1T-silicon ditelluride, gold dopant on a silicon site (Au_Si), 25% Au by rVV10 → average DOS within approximately ±0.4 eV of the Fermi level 0.541 states/eV per atom
TaNb₃C₂N₂ (P6̄m2, #187) by PBEsol → average DOS within approximately ±0.4 eV of the Fermi level 0.381 states/eV per atom
Nb₃CN₂ (P2₁, #4) by TASK → average DOS within approximately ±0.4 eV of the Fermi level 0.320 states/eV per atom
Ba3Mg4Zn4 (I-42m), neutral Zn vacancy, 33-atom cell by PBEsol → average DOS within approximately ±0.4 eV of the Fermi level 0.810 states/eV per atom
Y₆Ga₂Al (P6̄2m, #189) by r2SCAN → average DOS within approximately ±0.4 eV of the Fermi level 1.135 states/eV per atom
Ti₆PtAu (Pm3̄, #200) by r²SCAN+rVV10 → average DOS within approximately ±0.4 eV of the Fermi level 1.092 states/eV per atom
Pt₉Sn₂Sb (P4/mmm, #123), neutral nitrogen interstitial defect (Nᵢ), 24-atom cell by HSE12s → average DOS within approximately ±0.4 eV of the Fermi level 0.293 states/eV per atom
La₂Rh₄CuSn₃ (P4̄m2, #115), neutral tin vacancy (V_Sn) (4-fold site), 30-atom cell by r2SCAN → average DOS within approximately ±0.4 eV of the Fermi level 0.533 states/eV per atom
BaSrCd₂Hg₂ (Imm2, #44) by r²SCAN+rVV10 → average DOS within approximately ±0.4 eV of the Fermi level 0.655 states/eV per atom
Pt₆AuSn (P4/mmm, #123), gallium dopant on a gold site (Ga_Au), 1 in 4 by r²SCAN+SOC → average DOS within approximately ±0.4 eV of the Fermi level 0.782 states/eV per atom
Mn2Ge (I4/mmm), Fe substituting for Mn (12-fold site), 12.5% Fe by r2SCAN → average DOS within approximately ±0.4 eV of the Fermi level 0.627 states/eV per atom, spin polarisation near the Fermi level -2.63 %, cell spin magnetic moment 20.99 μB, maximum local spin moment 3.141 μB
Ca2Cu3NiAs4 (P-4m2), neutral Cu vacancy (5-fold site), 30-atom cell by LDA → average DOS within approximately ±0.4 eV of the Fermi level 0.421 states/eV per atom
Y₂Pt (Pnma, #62), (001) surface plane, 17.4 Å film by HSE06 → average DOS within approximately ±0.4 eV of the Fermi level 0.766 states/eV per atom
Ta₄V₃Rh (P4/mmm, #123), molybdenum dopant on a vanadium site (Mo_V) (site 3 of 3), 1 in 12 by optB88-vdW → average DOS within approximately ±0.4 eV of the Fermi level 1.058 states/eV per atom
Pt₃Bi₄Te₂ (P31m, #157), bromine dopant on a tellurium site (Br_Te), 1 in 6 by r2SCAN → average DOS within approximately ±0.4 eV of the Fermi level 0.427 states/eV per atom
NbMo₃S₇Se (Cm, #8), neutral sulfur vacancy (V_S) (site 2 of 7), 24-atom cell by LDA → average DOS within approximately ±0.4 eV of the Fermi level 0.383 states/eV per atom
BaRhCoSn₂ (P4/nmm, #129) by HISS → average DOS within approximately ±0.4 eV of the Fermi level 0.513 states/eV per atom
Nb₅Si₃ (pentaniobium trisilicide) (Fmmm, #69), vanadium dopant on a niobium site (4-fold site), 1 in 20 by LDA → average DOS within approximately ±0.4 eV of the Fermi level 0.455 states/eV per atom
TiTaCo3Cu (R3m), neutral Ti-on-Ta antisite, 24-atom cell by PBEsol → average DOS within approximately ±0.4 eV of the Fermi level 1.353 states/eV per atom
hexagonal nickel nitride, aluminum dopant on a nickel site (Al_Ni), 1 in 18 by r2SCAN → average DOS within approximately ±0.4 eV of the Fermi level 0.548 states/eV per atom
ScRh₃B₄ (P6₃/m, #176) by HISS → average DOS within approximately ±0.4 eV of the Fermi level 0.122 states/eV per atom
ScNbRuRh (F-43m) by LDA → average DOS within approximately ±0.4 eV of the Fermi level 0.824 states/eV per atom
Ta₂Nb₂Ru (I4/mmm, #139) by rev-vdW-DF2 → average DOS within approximately ±0.4 eV of the Fermi level 0.658 states/eV per atom
TaPd₂ (Immm, #71), gallium dopant on a palladium site (Ga_Pd), 1 in 18 by PBEsol → average DOS within approximately ±0.4 eV of the Fermi level 0.544 states/eV per atom